## Co9Ga8Ge2 (R-3m)
r²SCAN results
formation energy: -0.14 eV per atom